Calculated properties

r²SCAN with half a core hole run on a-Ga-Zn-O (cation ratio Ga:Zn = 1:5), O atom (of a hydroxyl; neighbours Zn at 1.99 Å (which has 4 O), Zn at 2.00 Å (5 O), Zn at 2.07 Å (5 O); H at 1.008 Å; 1.01 Å from the defect) at interstitial H (charge +1; as a hydroxyl; nearest metals Zn at 2.4 Å, Zn at 2.5 Å, Zn at 2.5 Å, Zn at 2.6 Å and Zn at 2.8 Å), 1 eV broadening, energy scale calibrated to ZnO's measured peak (remark: such values missed their lab check; a learned potential made the glass; includes a lasting rearrangement of the glass) finished: photon energy at which the O K-edge absorption cross section first reaches 0.25 Mb = 533.82 eV, centroid energy of the O K-edge absorption spectrum between 528 and 548 eV = 540.68 eV, X-ray absorption peak energy E_p (O K edge, 1st of 3 peaks) = 536.0 eV, energy of the 2nd of 3 maxima in the oxygen K-edge X-ray absorption spectrum = 539.4 eV, E_peak (O K-edge absorption, peak 3 of 3) = 542.2 eV
r²SCAN ΔSCF run on amorphous In-Ga-Zn oxide (In:Ga:Zn = 2:1:2), In atom (with a share of the trapped electrons; neighbours O at 2.14, 2.20 and 2.27 Å; nearest metal In at 2.84 Å; 3.62 Å from the defect) at interstitial H (charge -1; as a hydroxyl; nearest metals Zn at 2.5 Å, In at 2.7 Å, In at 2.8 Å, In at 3.0 Å and Zn at 3.1 Å) (remark: not checked against measurements; a learned potential made the glass; metals trap two of the electrons, and in HSE06 such forms are almost never as stable as charge +1; includes a lasting rearrangement of the glass; without the cell's charged background, about 0.2 eV higher per unit of positive charge) finished: In 3d chemical shift in binding energy, referenced to the average of all In sites in the defect-free film = -0.09 eV
optB88-vdW on rev-vdW-DF2 geometries run on bare α-Al2O3(1-102), ordered monolayer of the phosphonic acid C18H39O3P (R-PO(OH)2 → RPO3H* + H*, R = octadecyl, H* on a surface anion), 2.74 molecules per nm², 2 per cell (remark: not checked against measurements; protons moved, so the layer isn't quite the equation's product) finished: average reaction energy per adsorbate (uncoated surface and gas as reference, negative = favourable) = -6.05 eV
HSE06 ΔSCF on r²SCAN+rVV10 geometries run on clean In2O3(111) (bixbyite, space group Ia-3), N atom (bonded to 2 C and Hf, and to In of the surface; one of 2 alike) of intact adsorbed Hf(NMe2)4, coverage 0.56 per nm² (remark: its lab check passed, but had no case like this) finished: N 1s binding energy (referenced to the vacuum level of the adsorbate-free surface, calibrated to one measured line) = 403.78 eV
DFT (PBEsol) run on hexagonal La2O3, interstitial S (S_i) diffusion, path: the lowest for long-range travel within one plane, charge +2 (remark: a rival form or path lies close; not checked against measurements) finished: migration volume (positive if pressure raises the barrier) = 9.8 Å^3, slope of migration energy vs. tensile biaxial strain in the (001) plane = 7 meV/%, smallest signed change in migration barrier per unit tensile strain over all orientations, uniaxial stress along [100] = -99 meV/%, upper limit over orientations of the slope of hopping barrier versus tensile strain, uniaxial loading along [100] = 52 meV/%
HSE06 ΔSCF on r²SCAN+rVV10 geometries run on AlN(10-10) with one OH on each surface Al atom and one H on each surface N atom, Cl atom (in Cl5Si2; bonded to Si; one of 5 alike) of the adsorbed product of the step O-H* + Si2Cl6 → O-Si(SiCl3)Cl2* + HCl (SiCl3 = trichlorosilyl), coverage 1.08 per nm² (remark: not checked against measurements; the surface is metastable, as it has a lower form; the product may have lower forms) finished: Cl 2p3/2 binding energy shift relative to Cl bonded to Si in gas-phase Si2Cl6 = -1.62 eV
RPBE run on isolated Pt adatom at the A-type step (square microfacet) of Ru(0001) (remark: the same calculation in r2SCAN+rVV10 missed its lab check on barriers) finished: activation energy for adatom hopping on the upper terrace = 0.274 eV, activation energy for adatom hopping along the foot of the step = 0.690 eV, hopping barrier for interlayer transport down the step, measured from the upper-edge site = 0.544 eV, Ehrlich–Schwöbel barrier via hopping (saddle-point energy at the step minus that on the terrace) = 0.126 eV, step-descent barrier by exchange, from the upper step edge = 0.764 eV, additional step-edge barrier for exchange descent, taken as descent saddle energy minus terrace saddle energy = 0.346 eV
HSE06 band edges on the r²SCAN+rVV10 line-up run on MFM capacitor at 0 V (ferroelectric: tetragonal P4mm KNbO3 (001), both electrodes: Pt (001)), 16 cation planes thick, ending in NbO2 below and KO above, fcc Pt strained to fit the film, abrupt single-domain model, polarized toward the top interface (remark: this method missed its lab check; a band edge is near the Fermi level in r2SCAN+rVV10, so carriers may spill into the film) finished: φ_Bn at the interface where P points from the electrode into the film = 0.29 eV, φ_Bn at the interface where P points from the film into the electrode = 0.27 eV, Φ_p (P pointing away from the interface) = 2.62 eV, p-type SBH (polarization into the interface) = 2.64 eV
optB88-vdW//rev-vdW-DF2 run on the reaction CH3C(CH2)CH2* → CH2CCH2* + CH3* on Al/Cu-terminated η2-CuAl(001) (axes b < c < a) (remark: not checked against measurements) finished: reaction energy for separately adsorbed reactants and products = -0.14 eV
PBEsol ΔSCF on r²SCAN+rVV10 geometries run on SiO2(101) (α-cristobalite, single SiOH: 4.9 nm⁻²), C atom (bonded to 3 H and C; one of 6 alike) of intact adsorbed Ga(iPr)3, coverage 0.61 per nm² (remark: its lab check passed, but had no case like this) finished: C 1s binding energy (referenced to the vacuum level of the adsorbate-free surface, calibrated to one measured line) = 289.36 eV
r²SCAN ΔSCF on HSE06 geometries run on o-phase Hf0.5Zr0.5O2(100) on an amorphous SiO2 layer, O atom (bonded to 2 Hf at 2.12 to 2.19 Å and 2 Zr at 2.14 to 2.29 Å; 2.4 Å from the defect's centre; 5.1 Å into the orthorhombic Hf0.5Zr0.5O2 from the interface) at an O vacancy (charge 0; 5.9 Å into the orthorhombic Hf0.5Zr0.5O2 from the interface) in a stack (remark: atoms' shifts narrowly missed their lab check; one small model of the interface; the alloy is an ordered stand-in) finished: O 1s CLS vs. the same atom with the defect absent = 0.04 eV
rev-vdW-DF2 run on clean Ag(111) single-crystal surface, ordered monolayer of the sulfonic acid C18H38O3S (R-SO3H → RSO3* + ½ H2, R = octadecyl) (remark: this kind of calculation missed its lab check) finished: most stable coverage by energy per molecule (among 3.47, 3.97 and 4.63) = 4.63 molecules/nm²
LAK on r²SCAN geometries run on amorphous form of Ga2O3, O atom (bonded to 3 Ga at 1.81 to 1.94 Å), defect-free, quenched sample 5 (remark: such values missed their lab check; a learned potential made the glass) finished: C_Q (e²qQ/h) of ¹⁷O = -5.42 MHz
LAK on r²SCAN geometries run on α-Ga2O3 (R-3c) with Cl on 1.04% of the O sites (6.5×10²⁰ cm⁻³), periodic array of neutral dopants, at the undoped r2SCAN lattice, no spin-orbit coupling (remark: not checked against measurements) finished: VBM energy of the doped crystal relative to the pristine VBM, after alignment at the host cores = -0.013 eV, Bloch character retained by the valence band edge = 98 %, Cl share of the VB edge = 0.6 %, CBM shift upon doping, with host-core alignment = 0.006 eV, conduction-band-edge spectral weight after doping = 99 %, Cl-projected weight of the conduction-band edge = 0.5 %
r²SCAN with semicore states run on amorphous In-Ga-Zn-O (In:Ga:Zn = 2:1:3), Ga atom (bonded to 4 O at 1.84 to 1.91 Å), defect-free, quenched sample 6 (remark: such values missed their lab check; a learned potential made the glass) finished: NQCC C_Q for Ga-71 = -23.3 MHz
r2SCAN meta-GGA run on amorphous In-Zn oxide (In:Zn = 2:1), O atom (bonded to 3 In and 1 Zn; 3.51 Å from the defect) at interstitial H (charge +1; as a hydroxyl; nearest metals Zn at 2.4 Å, In at 2.5 Å, Zn at 2.5 Å, In at 2.9 Å and Zn at 3.1 Å) (remark: not checked against measurements; a learned potential made the glass; without the cell's charged background, about 0.2 eV higher per unit of positive charge; with the core hole its sign may differ) finished: ΔE_B(O 1s, initial state) with respect to the pristine-film O average = -0.07 eV, initial-state contribution to the O 1s binding energy shift, referenced to the same atom with no defect present = 0.32 eV